Computed values

## orthorhombic KCu₈Se₈ (space group Cmmm, no. 65), wavelength: 633, thickness: 10
r2SCAN meta-GGA results
least plasma energy over polarisations: 0.92 eV
ratio of the second-greatest to the greatest of the three principal plasma energies: 0.99
width of the clear window above the lowest plasmon: 0.18 eV
reflectance at 633 nm: 40 %
plasmonic quality −ε1/ε2 at 633 nm: 0.00
lightness L*: 41

## Bi3O2S3 (space group I4/mmm)
r2SCAN+rVV10, averaged at 300 K results
mean hole mass: 1.08 mₑ